First-principles data

BEEF-vdW against the same mixture relaxed again predicts that Mn3Ni3Al2 in #160 (compare: mixture) has a BEEF-vdW decomposition energy ΔE_d (compound minus competing-phase mixture) of 19 meV atom⁻¹.